A Be interstitial in AgGaTeSe (space group I2$_{1}$2$_{1}$2$_{1}$) was studied in the study of a defect (r²SCAN+rVV10, against HSE06's band edges), where its defect's formation energy in mid-gap, under the growth that favours it equals 2.54 eV and its interstitial's formation energy in mid-gap, from its element equals 1.26 eV.
Interstitial Co in Sr4Ti3O10 (space group I4/mmm) was studied in the study of a defect (r²SCAN, against HSE06's band edges), where its defect's formation energy in mid-gap, under the growth that favours it equals 1.43 eV and its interstitial's formation energy in mid-gap, from its element equals 1.43 eV.
Within the study of a defect (r²SCAN, against HSE06's band edges), a F interstitial in InAlN$_{2}$ (space group Pmc2$_{1}$) is found to have a defect's formation energy in mid-gap, under the growth that favours it of 3.05 eV and an interstitial's formation energy in mid-gap, from its element of -1.09 eV.
A Cu interstitial in calcite-type InBO$_{3}$ was studied in the study of a defect (r²SCAN, against HSE06's band edges, with one trapped carrier's self-interaction removed), where its defect's formation energy in mid-gap, under the growth that favours it equals 2.98 eV and its mid-gap cost of interstitial Cu from its element equals 2.98 eV.
Within the study of a defect (r²SCAN+rVV10, against HSE06's band edges), the Se self-interstitial in Hg$_{2}$ZnSe$_{3}$ (space group Cc) is found to have a defect's formation energy in mid-gap, under the growth that favours it of 1.57 eV and an interstitial's formation energy in mid-gap, from its element of 1.57 eV.
Within the study of a defect (r²SCAN, against HSE06's band edges), a Co interstitial in SrCaZn$_{2}$As$_{3}$ (space group C2/m) is found to have a defect's formation energy in mid-gap, under the growth that favours it of 2.07 eV and an interstitial's formation energy in mid-gap, from its element of 1.31 eV.
Substitutional Sb on the Si site in SiSeS (space group P2$_{1}$/c) was studied in the study of a defect (r²SCAN+rVV10, against HSE06's band edges), where its defect's formation energy in mid-gap, under the growth that favours it equals 1.29 eV.
A Cu interstitial in CNGS (Ca$_{3}$Ga$_{3}$NbSi$_{2}$O$_{14}$) was studied in the study of a defect (r²SCAN, against HSE06's band edges), where its defect's formation energy in mid-gap, under the growth that favours it equals 1.34 eV and its mid-gap cost of interstitial Cu from its element equals 1.34 eV.
Substitutional Ga on the Si site in β-Si$_{3}$N$_{4}$ (space group P6$_{3}$/m) was studied in the study of a defect (r²SCAN, against HSE06's band edges), where its defect's formation energy in mid-gap, under the growth that favours it equals 0.38 eV.
Within the study of a defect (r²SCAN+rVV10, against HSE06's band edges, with one trapped carrier's self-interaction removed), Li on Hg's site in Mg2HgSe3 (space group Cc) is found to have a defect's formation energy in mid-gap, under the growth that favours it of 0.34 eV.
Substitutional As on the O site in Bi$_{2}$(SeO$_{3}$)$_{2}$(SeO$_{4}$) (space group C2/c) was studied in the study of a defect (r²SCAN, against HSE06's band edges), where its defect's formation energy in mid-gap, under the growth that favours it equals 5.17 eV.
Within the study of a defect (r²SCAN, against HSE06's band edges), a Co atom occupying a Cu lattice site in stannite copper zinc germanium sulfide (space group I-42m, No. 121) is found to have a defect's formation energy in mid-gap, under the growth that favours it of 0.62 eV.
Within the study of a defect (r²SCAN, against HSE06's band edges), substitutional Sr on the Ga site in GaAlSb$_{2}$ (space group R3m) is found to have a defect's formation energy in mid-gap, under the growth that favours it of 2.47 eV and a defect's formation energy in mid-gap on its cheapest site, under the growth that favours it of 2.47 eV.
Within the study of a defect (r²SCAN, against HSE06's band edges, with one trapped carrier's self-interaction removed), a missing Sc atom in C-type Sc$_{2}$O$_{3}$ is found to have a defect's formation energy in mid-gap, under the growth that favours it of 2.12 eV.
Within the study of a defect (r²SCAN, against HSE06's band edges), a C interstitial in GaAl$_{7}$O$_{12}$ (space group R$\bar{3}$) is found to have a defect's formation energy in mid-gap, under the growth that favours it of 8.44 eV and an interstitial's formation energy in mid-gap, from its element of 8.44 eV.
Within the study of a defect (r²SCAN+rVV10, against HSE06's band edges), interstitial Na in GaGe2Sb (space group I-42d) is found to have a defect's formation energy in mid-gap, under the growth that favours it of 1.26 eV and an interstitial's formation energy in mid-gap, from its element of 0.48 eV.
Within the study of a defect (r²SCAN, against HSE06's band edges), Mg on Al's site in Cu2Al2Se3S (space group C2) is found to have a defect's formation energy in mid-gap, under the growth that favours it of -0.04 eV.
A H interstitial in Bi$_{7}$Ta$_{3}$O$_{18}$ (space group P1) was studied in the study of a defect (r²SCAN, against HSE06's band edges), where its defect's formation energy in mid-gap, under the growth that favours it equals 0.24 eV.
Within the study of a defect (r²SCAN, against HSE06's band edges, with one trapped carrier's self-interaction removed), Ta vacancy in SnTa2O6 (space group C2/c) is found to have a defect's formation energy in mid-gap, under the growth that favours it of 3.34 eV and a defect's formation energy in mid-gap on its cheapest site, under the growth that favours it of 3.34 eV.
Within the study of a defect (r²SCAN, against HSE06's band edges), substitutional Cr on the Zn site in Zn$_{3}$BeSe$_{4}$ (space group P$\bar{4}$3m) is found to have a defect's formation energy in mid-gap, under the growth that favours it of 0.73 eV.
Within the study of a defect (r²SCAN+rVV10, against HSE06's band edges, with one trapped carrier's self-interaction removed), Sb on Te's site in Cd4ZnTe5 (space group R3m) is found to have a defect's formation energy in mid-gap, under the growth that favours it of 0.62 eV.
Within the study of a defect (r²SCAN, against HSE06's band edges), N vacancy in Hf3O3N2 (space group Cmcm) is found to have a defect's formation energy in mid-gap, under the growth that favours it of 1.91 eV.
Within the study of a defect (r²SCAN+rVV10, against HSE06's band edges), a C interstitial in ReTe$_{2}$ (space group P$\bar{1}$) is found to have a defect's formation energy in mid-gap, under the growth that favours it of 3.18 eV and an interstitial's formation energy in mid-gap, from its element of 2.87 eV.
Substitutional Fe on the Ge site in Ti$_{3}$GeO$_{8}$ (space group C222) was studied in the study of a defect (r²SCAN, against HSE06's band edges), where its defect's formation energy in mid-gap, under the growth that favours it equals 0.68 eV.